{"formula": "BF3(ads) → BF2(ads) + F(ads) on the Ru(0001) surface", "xc": "rev-vdW-DF2", "remark": "not checked against measurements", "reaction energy for separately adsorbed reactants and products [eV]": 0.52}
{"formula": "conversion of RhCl(PF3)2* + H* to Rh(PF3)2* + HCl* on the Si-terminated (011) slab of RhSi in the MnP structure (unit cell with b < a < c)", "xc": "optB88-vdW//rev-vdW-DF2", "remark": "this method puts whole depositions too far uphill", "reaction energy for separately adsorbed reactants and products [eV]": 0.81}
{"formula": "AlN(0001), with NH2 on three in four of the top Al atoms and NH3 on the rest", "case": "reaction N-H* + Hf(MeCp)2Me2 → N-Hf(MeCp)2Me* + CH4 (with that N pulled off the surface in the product's settled form, so that the unit has no bond to the surface; Hf(MeCp)2Me2 = dimethylbis(methylcyclopentadienyl)hafnium), 1.00 nm² cell", "xc": "rev-vdW-DF2//r²SCAN+rVV10", "remark": "not checked against measurements; a product has no bond to the surface, and might desorb; the polar slab has an unscreened field", "reaction energy from the separated reactants to the adsorbed products [eV]": -0.06, "ΔE_rxn (separated reactants → separated products) [eV]": 0.17, "energy of the separated products relative to the separated reactants, with surface annealing [eV]": -0.09, "energy required to desorb the gaseous product [eV]": 0.23}
{"formula": "4H-SiC(000-1) with single-bilayer steps and hydrogen passivation everywhere but the reaction site", "case": "reaction CH3* → CH2* + H* (decomposition of an adsorbed fragment; the group's H moves to a surface Si atom that is two bonds from its site) at two neighbouring atoms of a step's edge (Si-CH3 and bare Si), cell cross-section 2.62 nm² parallel to the surface", "xc": "rev-vdW-DF2//r²SCAN+rVV10", "remark": "not checked against measurements", "net energy change on reaction, ΔE [eV]": 0.58}
{"formula": "surface reaction CH3N(a) → CH2N(a) + H(a) on the Si termination of TiSi(210) (unit cell axes b < c < a)", "xc": "r²SCAN+rVV10//rev-vdW-DF2", "remark": "not checked against measurements", "reaction energy for separately adsorbed reactants and products [eV]": 0.58}
{"formula": "splitting of surface-bound SiH3N(C(CH3)(NCH3))(CH3) into surface-bound SiH2N(C(CH3)(NCH3))(CH3) and one H adatom on the CoSi2(111) slab terminated by silicon", "xc": "r²SCAN+rVV10//rev-vdW-DF2", "remark": "not checked against measurements", "reaction energy for separately adsorbed reactants and products [eV]": -1.90}
{"formula": "β-Si3N4(0001) with 6.0 × 10¹⁴ cm⁻² OH and 6.0 × 10¹⁴ cm⁻² NH", "case": "reaction O-H* + SiMe2(NMe2)2 → O-SiMe2(NMe2)* + HNMe2 (SiMe2(NMe2)2 = bis(dimethylamino)dimethylsilane), cell footprint 1.50 nm²", "xc": "r²SCAN+rVV10", "remark": "not checked against measurements; the slab has a lower form", "reaction energy from the separated reactants to the adsorbed products [eV]": -1.96, "ΔE_rxn (separated reactants → separated products) [eV]": -1.10, "energy required to desorb the gaseous product [eV]": 0.86}
{"formula": "the reaction Ni(CH3CH(CH2)NCHCHNCH(CH3)CH3)* → Ni* + CH3CH(CH2)NCHCHNCH(CH3)CH3* on Ni-terminated δ-Ni2Si(100) (axes b < a < c)", "xc": "r²SCAN+rVV10//rev-vdW-DF2", "remark": "this method puts whole depositions too far uphill", "reaction energy for separately adsorbed reactants and products [eV]": 0.39}
{"formula": "AlClF2(a) → AlClF(a) + F(a) on the Al-terminated (110) face of Al3Ti", "xc": "optB88-vdW//rev-vdW-DF2", "remark": "this method puts whole depositions too far uphill", "reaction energy for separately adsorbed reactants and products [eV]": 0.52}
{"formula": "surface reaction CH3C(O)CHCHCHCH(ads) + O(ads) → CH2C(O)CHCHCHCH(ads) + OH(ads) on Ir(211)", "xc": "r²SCAN+rVV10//rev-vdW-DF2", "remark": "not checked against measurements", "reaction energy for separately adsorbed reactants and products [eV]": -0.51}
{"formula": "reaction chd* → cyclo[CH2CHCHCHCHCH]* + H* on Si-terminated C54-TiSi2(111)", "case": "chd: 1,3-cyclohexadiene", "xc": "RPBE//rev-vdW-DF2", "remark": "not checked against measurements", "reaction energy for separately adsorbed reactants and products [eV]": 0.17}
{"formula": "reaction W(cyclo[CCHCHCHCHCH])(C6H6)* → W(C6H6)* + cyclo[CCHCHCHCHCH]* on Si-terminated tetragonal WSi2(112)", "xc": "RPBE//rev-vdW-DF2", "remark": "this method puts whole depositions too far uphill", "reaction energy for separately adsorbed reactants and products [eV]": -2.04}
{"formula": "reaction Mo(C6H6)* → Mo* + C6H6* on Mo/N-terminated β-Mo2N(001)", "xc": "optB88-vdW//rev-vdW-DF2", "remark": "this method puts whole depositions too far uphill", "reaction energy for separately adsorbed reactants and products [eV]": -0.19}
{"formula": "scission of surface-bound CH3C(O)NCH into surface-bound CH3C(O)N and CH on Ni(111)", "xc": "rev-vdW-DF2", "remark": "not checked against measurements", "reaction energy for separately adsorbed reactants and products [eV]": -0.42}
{"formula": "Cu (111), bare", "case": "reaction HfCp2Me2 → HfC11H13* + CH3* (HfCp2Me2 = bis(cyclopentadienyl)dimethylhafnium), cell footprint 0.88 nm²", "xc": "optB88-vdW//r²SCAN+rVV10", "remark": "not checked against measurements", "reaction energy from the separated reactants to the adsorbed products [eV]": -0.57}
{"formula": "a-HfO2 with a surface OH coverage of 6.7 per nm²", "case": "reaction O-H* + Hf(NMe2)4 → O-Hf(NMe2)3* + HNMe2 (Hf(NMe2)4 = tetrakis(dimethylamido)hafnium) at a full inhibitor layer of hexanethiol (bound by HexSH + OH* → C6H13S* + H2O; 4.2 per nm²), less one molecule per cell,, cell footprint 1.19 nm²", "xc": "rev-vdW-DF2//r²SCAN+rVV10", "remark": "not checked against measurements; one patch of a glass that a learned potential made", "reaction energy from the separated reactants to the adsorbed products [eV]": 0.56}